DFT (LDA) run on rock salt AlN with Li on 8.33% of the cation sites and V on 8.33% of the cation sites, stress-free, one quasi-random Al40Li4V4N48 cell (remark: the same calculation in r2SCAN+rVV10 missed its lab check; a structure has almost no gap, so the k-mesh may be too coarse) finished: energy relative to the wurtzite phase = 2.3 meV per formula unit
r2SCAN+rVV10 run on a single Si adatom on monolayer MoSe2 (remark: not checked against measurements; functionals disagree on its spin) finished: adsorption energy from the free atom (negative if bound) = -1.348 eV
rev-vdW-DF2 run on (001) face of bare monoclinic ZrO2, ordered monolayer of the phosphonic acid C12H27O3P (R-PO(OH)2 → RPO3H* + H*, R = dodecyl, H* on a surface anion), 2.48 molecules/nm², 2 per cell (remark: protons moved, so the layer isn't quite the equation's product; includes a rearrangement of the surface) finished: number of gauche bonds in the tails = 0 per cell, mean number of bonds to the surface = 4.5 per molecule, mean bond length from the molecule's O to the surface's Zr = 2.34 Å
LAK ΔSCF on r2SCAN geometries run on amorphous oxide of In and Ga in the atomic ratio 1:1, O atom (neighbours Ga at 1.82 Å (which has 4 O), In at 2.07 Å (5 O), In at 2.09 Å (6 O)), defect-free, melt-quenched sample 7 (remark: not checked against measurements; a learned potential made the glass) finished: core-level O 1s binding-energy shift (relative to its element's mean in the defect-free film) = 0.09 eV
optB86b-vdW run on a bilayer of α-In2Se3-type Al2Se3 (fourfold side up) on α-In2Se3-type Al2Se3 (fourfold side down) in AbBcA CaBbC stacking, sites lettered from the bottom, anions in capitals (remark: not checked against measurements) finished: valence band maximum relative to the vacuum above = -4.803 eV, conduction band minimum relative to the vacuum above = -3.246 eV
r2SCAN ΔSCF on HSE06 geometries run on Al2O3/As-terminated In0.5Ga0.5As(001), As atom (bonded to 3 As at 2.47 to 2.49 Å; 0.1 Å from the defect's centre; 8.4 Å into the In0.5Ga0.5As from the interface) at a Ga vacancy (charge +1; 8.4 Å into the In0.5Ga0.5As from the interface) in a stack (remark: atoms' shifts narrowly missed their lab check; one small model of the interface; the alloy is an ordered stand-in; atoms move off their sites) finished: core-level As 3d binding-energy shift (relative to the mean line inside the In0.5Ga0.5As without the defect) = 1.39 eV
TASK on r2SCAN+rVV10 geometries run on short-circuited Ru(0001)/wurtzite AlN(0001)/Ru(0001) capacitor, film of 16 cation planes, hcp Ru strained in-plane to the film, abrupt interfaces and a single domain (remark: the same calculation in r2SCAN+rVV10 missed its lab check; sensitive to the k-mesh; includes any change in the interface's bonding) finished: change in the electron barrier on polarization switching (pointing away from the electrode minus toward it) = -0.09 eV
DFT (r2SCAN) run on H interstitial in amorphous In-W-O (In:W = 5:1), In-bound H in charge state -1, bond length 1.71 Å, min. H···O separation 2.41 Å (remark: a learned potential made the glass; this method's wavenumbers just missed their lab check) finished: highest harmonic wavenumber of H = 1875 cm-1, Bader charge of H = -0.30 e
r2SCAN + T-matrix and Boltzmann transport run on wurtzite InN (P63mc), B on In's site, charge +1, 1 unpaired electron, B relaxed off the site, no free-carrier scattering, 1e20 defects/cm³, averaged over directions (remark: this method missed its lab check on dopants that give free carriers; the defect's scattering is probably a little low; leaves out scattering by the defect's spin or reorientation) finished: reduction of the lattice thermal conductivity at 300 K = 62 %, added thermal resistivity at 300 K = 14 m K/kW
optB88-vdW//rev-vdW-DF2 run on SiH3N(CH3)2* on Si-terminated Mo3Si(110) precovered with 8.9 Si*/nm², 1.35 nm² surface supercell (remark: the same calculation in rev-vdW-DF2 missed its lab check on clean surfaces; it binds differently on the clean surface) finished: change in adsorption energy from the clean surface (positive if weaker) = 1.17 eV
DFT (r2SCAN) run on HfZrO4 (#7), Ta_Hf-C_O, ordered alloy, lowest-energy configuration for each charge state (remark: not checked against measurements) finished: relaxation volume (charge +3, Fermi level at the valence band top) = 4.5 Å³, relaxation volume (charge +3, Fermi level at the conduction band bottom) = 10.8 Å³, slope of the formation energy with tensile biaxial strain in the (001) plane (charge +3, Fermi level at the valence band top) = -99 meV/%, slope of the formation energy with tensile strain under uniaxial stress along [100] (charge +3, Fermi level at the valence band top) = -47 meV/%
RPBE//rev-vdW-DF2 run on the reaction OCCH2CC(O)O* → CH2CC(O)O* + CO* on Ir(100) (remark: not checked against measurements) finished: reaction energy (each species adsorbed separately) = -0.93 eV
r2SCAN+rVV10 run on aminated monoclinic HfO2(001) with 3.8 × 10¹⁴ cm⁻² bridging NH2 and 3.8 × 10¹⁴ cm⁻² bridging OH, surface Hf atom (bonded to 6 O, and to F of the adsorbate; 1.6 Å below the adsorbate-free surface's top heavy atom) beside reacted NF3 (split into F2N (on N) and F (on Hf)), 0.95 nm⁻² coverage (remark: the surface is metastable, as it has a lower form; other products may be lower) finished: shortest bond length Hf-O = 2.01 Å, longest bond length Hf-O = 2.26 Å, bond length Hf-F (to the adsorbate) = 2.17 Å
r2SCAN+rVV10 run on non-crystalline Al2SiO5, one Kr atom, static, min.-energy site, 1 cell, d(center–nearest atom) = 2.55 Å in pristine glass, min. contact d(Kr···O) = 2.76 Å (remark: a learned potential made the glass; bonds of the glass change; counted from a lower form of the glass) finished: harmonic wavenumber of the guest with the glass held still (highest mode) = 180 cm-1, harmonic wavenumber of the guest with the glass held still (2nd highest mode) = 120 cm-1, harmonic wavenumber of the guest with the glass held still (3rd highest mode) = 110 cm-1
DFT (r2SCAN) run on wurtzite GaN (P63mc), Cd on Ga's site next to Si on Ga's site, charge 0, C1 symmetry, local vibrational mode: the 7th highest of 10 found about its light atoms, mostly of atoms other than the defect's Si, in a phonon gap (remark: its lab check passed, but had no case like this; the defect has a further local mode, which wasn't calculated) finished: isotope shift of the harmonic wavenumber (¹⁵N in place of ¹⁴N at an N 1.73 Å from the defect's Si) = -9.8 cm-1
rev-vdW-DF2 run on H* on O-precovered, Si-terminated tetragonal WSi2(112) (14.5 O/nm²), 1.24 nm² surface supercell (remark: the surface itself rearranges; the layer rearranges into a lower form than its reference; may include a further rebuilding of the surface) finished: shortest bond from adsorbate H to surface W = 1.75 Å
r2SCAN ΔSCF on r2SCAN+rVV10 geometries run on surface-hydroxylated bixbyite-structured In2O3(111) bearing 3.4 bridge-bonded OH per nm², surface In atom (bonded to 5 O, and to O of the adsorbate; 1.4 Å below the adsorbate-free surface's top heavy atom; one of 2 alike) beside the adsorbed product of the step OH* + AcOH → OAc* + H2O, 0.56 nm⁻² coverage (remark: its calibration, in a metal, may not carry over; the product may have lower forms) finished: core-level In 3d5/2 binding energy (from the vacuum level of the adsorbate-free surface, calibrated to one measured line) = 448.36 eV
hybrid DFT (HSE06) run on amorphous Al2O3 on amorphous InGa3Zn2O8, Al atom (bonded to 3 O at 1.74 to 1.77 Å and 1 N at 1.81 Å; bonded to the added N; 0.3 Å into the amorphous InGa3Zn2O8 from the interface) at an O vacancy with added NH (charge 0; 0.6 Å into the amorphous Al2O3 from the interface) in a stack (remark: one small model of the interface; includes a wider rearrangement of the stack) finished: intrinsic-atomic-orbital (IAO) charge of Al (ground state) = 1.25 e
RPBE//rev-vdW-DF2 run on adsorbed O atom on the (10-15) surface of Ru precovered with 1.8 C6H5C2H5 per nm², 1.69 nm² cell, PhEt: ethylbenzene (remark: the same calculation in rev-vdW-DF2 missed its lab check on clean surfaces; the clean surface's cell may differ in width) finished: change in adsorption energy from the clean surface (positive if weaker) = -0.23 eV
DFT (LDA) run on Ca-doped polar orthorhombic Hf0.5Zr0.5O2 (Pca2₁) with Ca on 6.25% of cation sites and charge-compensating vacancies on 3.12% of O sites, uniform switching with polar-spacer interchange, (001) film, ε_biax = 0%, one quasirandom Hf15Zr15Ca2O62 cell (remark: the same calculation in r2SCAN+rVV10 missed its lab check; real films switch at far lower fields) finished: intrinsic coercive field from the path's steepest slope (forward) = 7.3 MV/cm, intrinsic coercive field from the path's steepest slope (backward) = 2.9 MV/cm
ωB97M-V//r2SCAN+rVV10 run on (100) LiF, ligand transfer F* + SiBr4 → Br* + SiFBr3, which hands Br to a top Li atom (originally bonded to 5 F), surface unit cell of 1.18 nm² (remark: not checked against measurements) finished: adsorption energy before reaction (negative if bound) = -0.45 eV, reaction energy (from the separated reactants to the separated products) = -0.26 eV, reaction energy (from the separated reactants to the adsorbed products, before desorption) = -0.75 eV, desorption energy of the gaseous product = 0.50 eV
r2SCAN+rVV10 run on densified amorphous SiO2, reaction Si-O + HCl → Si-Cl + H-O of one molecule with one Si-O bond, at one 1.65 Å bond picked for a low product, with the attacked Si bonded to 4 O, and the leaving O to 2 Si at an angle of 123° to the bond, with the molecule beside it, before it reacts (remark: the glass is a bond-switching model) finished: distance from the attacked Si to the leaving O = 1.65 Å, distance from the attacked Si to the molecule's Cl = 3.54 Å, distance from the molecule's Cl to the transferred H = 1.29 Å, distance from the leaving O to the transferred H = 3.00 Å
ωB97M-V with measured sublimation enthalpies and rev-vdW-DF2's formation energy of the solid run on conversion of Co2(CO)8(g) + SiH2Cl2(g) into Co2Si(s) + 8 CO(g) + 2 HCl(g) (remark: this method missed its lab check) finished: reaction enthalpy at 298 K = 0.76 eV
r2SCAN with semicore states run on amorphous In-Ga-Zn-O (In:Ga:Zn = 4:1:1), O atom (bonded to 2 In, 1 Ga and 1 Zn at 1.89 to 2.36 Å), defect-free, melt-quenched sample 6 (remark: such values missed their lab check; a learned potential made the glass) finished: quadrupole coupling C_Q of ¹⁷O = 2.47 MHz
r2SCAN+rVV10 with PBEsol's Born charges and ε∞ run on GdScO3 crystallized in a perovskite lattice, epitaxial (110) film, in-plane biaxial strain of +2%, orthorhombic Pnma, pseudocubic a ≤ b, monodomain, 0 K, strain held fixed (remark: not checked against measurements) finished: mean static permittivity = 24.5, static permittivity normal to the film = 23.9, static permittivity along a = 22.4, static permittivity along b = 22.4, static permittivity along c = 28.7
DFT (r2SCAN) run on cubic Si (#227), Ta replacing Si at the 90° Lomer dislocation, Burgers vector 1/2⟨110⟩, line along ⟨110⟩, glide plane (001), core structure: 5/7 ring, one defect per 15.4 Å of line (remark: not checked against measurements; the crystal between the cell's cores is strongly sheared) finished: transition level above the bulk valence band (+1/0, at the core) = 0.25 eV, transition level above the bulk valence band (+1/0, in the bulk) = 0.15 eV, transition level above the bulk valence band (0/-1, in the bulk) = 0.51 eV
DFT (r2SCAN) run on single added Mo atom in borophosphosilicate glass of composition B:P:Si = 3:2:14, EF = (E_VBM + E_CBM)/2 (remark: not checked against measurements; the glass is a bond-switching model; no lower charge was tried) finished: most stable charge state = 0.00 e
RPBE//rev-vdW-DF2 run on reaction MoCp(CO)2(NO)* → MoCp(CO)2* + NO* on Mo(321) precovered with 10.8 H per nm², 1.67 nm² surface supercell (remark: a lower path, on which other bonds change too, may exist; the clean surface's value is doubtful) finished: energy of the transition state less that on the clean surface, both relative to the gas = 2.23 eV
DFT (r2SCAN) run on amorphous In-Ga-Zn-O (In:Ga:Zn = 1:1:4), Zn atom (bonded to 4 O; to 3 O without the defect; 2.59 Å from the defect) at an O vacancy holding two H (charge +2; as one H on metal and a hydroxyl; the missing O was bonded to 1 In, 1 Ga and 2 Zn; nearest metals Ga at 1.9 Å, Zn at 2.0 Å, In at 2.6 Å, Ga at 3.3 Å and Zn at 3.5 Å) (remark: such values missed their lab check; a learned potential made the glass; the structure isn't a minimum in HSE06) finished: quadrupole coupling C_Q of ⁶⁷Zn = -27.0 MHz, field-gradient asymmetry η = 0.56
r2SCAN+rVV10 run on fluorinated α-Al2O3(0001), with 15.3 bridging F per nm², after adsorbing 4.4 HF per nm², 1.37 nm² cell (remark: a rebuilt layer, which a real surface needn't reach; from a provisional projection) finished: mean H-O ICOHP (added H bonded to 1 O) = -9.16 eV, mean H-O bond order ICOBI (added H bonded to 1 O) = 0.74
rev-vdW-DF2 run on AlH2(N(CH3)3) adsorbed on Al-terminated D023-ZrAl3(110) finished: shortest bond from adsorbate Al to surface Al = 2.68 Å, shortest bond from adsorbate Al to surface Zr = 2.75 Å, shortest bond from adsorbate H to surface Al = 1.82 Å, Al-N bond length within the adsorbate = 2.08 Å, C-N bond length within the adsorbate = 1.49 Å, longest Al-H bond length within the adsorbate = 1.79 Å
DD-PBE0 on HSE06 geometries run on wurtzite AlN (P63mc), Li on Al's site next to Zn on Al's site, charge 0, spin 3/2, about Cs symmetry, nucleus: Zn with 4 N at 1.98 to 2.04 Å, part of the defect, 3.78 Å from the atom with the most spin (remark: the isotropic part lacks core polarization) finished: isotropic ⁶⁷Zn hyperfine coupling a = -11.1 MHz, axial ⁶⁷Zn hyperfine coupling b (A∥ = a + 2b) = 2.28 MHz